Computed values

Task: estimate the GGA-PBEsol result for Pb3Cd2S3Te2 in R3m.
Answer: formation energy from the elements -0.42 eV atom⁻¹

Q: What does HSE give for La6InSn2 in P-62m?
A: The formation energy from the elements is -0.63 eV atom⁻¹.

Q: What does LDA give for NbCu in P4/mmm?
A: The formation energy from the elements is 0.08 eV atom⁻¹.

Q: What does r²SCAN give for Sr2AlNbO6 in C2/m (remark: doubtful: it includes the strain energy of another functional's geometry)?
A: The formation energy from the elements is -3.29 eV atom⁻¹.

Task: estimate the r²SCAN result for Cd3Mg5Te8 in R3m.
Answer: formation energy from the elements -0.87 eV atom⁻¹

Task: estimate the GGA-PBEsol result for PbMnMgF6 in P312.
Answer: formation energy from the elements -2.72 eV atom⁻¹

Q: What does r²SCAN give for NbVO5 in P4/nmm?
A: The formation energy from the elements is -2.75 eV atom⁻¹.

Q: What does GGA-PBEsol give for VNi in I41/amd?
A: The formation energy from the elements is -0.08 eV atom⁻¹.

Task: estimate the SevenNet-l3i5 (machine-learned potential) result for Ir5Pt in Cmmm.
Answer: formation energy from the elements 0.03 eV atom⁻¹

Task: estimate the MACE-MPA-0 (machine-learned potential) result for TiNb2Ga3 in Cmmm.
Answer: formation energy from the elements -0.36 eV atom⁻¹

Q: What does r²SCAN give for AgPd2Zn in Fm-3m (started as I4/mmm)?
A: The formation energy from the elements is -0.33 eV atom⁻¹.

Q: What does optPBE-vdW give for LaFe2Ga in P63/mmc (remark: doubtful)?
A: The formation energy from the elements is -0.18 eV atom⁻¹.

Task: estimate the LDA result for Hg2SO4 in P2/c (remark: doubtful: it includes the strain energy of another functional's geometry).
Answer: formation energy from the elements -1.21 eV atom⁻¹
Experimentally, Hg2SO4 (P2/c) has a formation enthalpy of -741.99 kJ/mol (298 K).

Task: estimate the r²SCAN result for Zr2Ni2Cu in C2/c.
Answer: formation energy from the elements -0.34 eV atom⁻¹

Task: estimate the SG4 result for Mg2SbN3 in C2/c.
Answer: formation energy from the elements -0.39 eV atom⁻¹

Task: estimate the r2SCAN+rVV10+SOC result for Ge2H7NS in Cc (remark: doubtful: it includes the strain energy of another functional's geometry).
Answer: formation energy from the elements -0.13 eV atom⁻¹